First-principles data

With transition-state theory on r2SCAN+rVV10, we obtain for the reaction O-H* + Hf(NMe2)4 → O-Hf(NMe2)3* + HNMe2 (with further changes of bonds; Hf(NMe2)4 = tetrakis(dimethylamido)hafnium) on 4H-SiC(0001), with one OH on each top Si atom (0.98 nm² cell, gas at 10 Pa) (remark: this method missed its lab check on sticking probabilities; no saddle was found; on the hexagonally stacked one of this polytype's two terraces) a base-10 logarithm of the reactive sticking coefficient, 250 °C of -0.4.

Calculations on the gas-phase silylation Rh(C2H4)2(acac) + Si2H6 → Rh(C2H4)2(SiH3) + SiH3OC(CH3)(CHC(CH3)(O)) (acac: acetylacetonate) with transition-state theory with Eckart tunneling on ωB97M-V//ωB97X-D3(BJ) (remark: not checked against measurements; a far lower saddle may exist; the pair may be trapped as a complex) yield a high-pressure-limit log₁₀(reaction efficiency per collision) at 100 °C of -13.2, a high-pressure-limit log₁₀(reaction efficiency per collision) at 200 °C of -11.6, a high-pressure-limit log₁₀(reaction efficiency per collision) at 300 °C of -10.5 and a high-pressure-limit log₁₀(reaction efficiency per collision) at 400 °C of -9.7.

Calculations on the reaction Ru(PhEt)(Et-chd) → Ru(PhEt)* + Et-chd (Ru(PhEt)(Et-chd) = (1-ethyl-1,4-cyclohexadiene)(ethylbenzene)ruthenium) on AlN(0001) slab in which three of every four top aluminum atoms carry NH2 and the fourth carries NH3 (1.00 nm² cell, gas at 10 Pa) with transition-state theory on rev-vdW-DF2//r2SCAN+rVV10 (remark: this method missed its lab check on sticking probabilities; a lower path may exist; an upper limit; from a constrained structure, not a true saddle; the polar slab has an unscreened field; with estimated vibrations) yield a base-10 logarithm of the reactive sticking coefficient, 250 °C of -22.3.

With transition-state theory on r2SCAN+rVV10, we obtain for the reaction RuO4 → RuO3* + O* on clean Ir(111) (1.02 nm² cell, gas at 10 Pa) (remark: this method missed its lab check on sticking probabilities; a higher saddle may lie on the way; a lower, reacted state exists; an upper limit; no saddle was found) a base-10 logarithm of the reactive sticking coefficient, 250 °C of 0.0.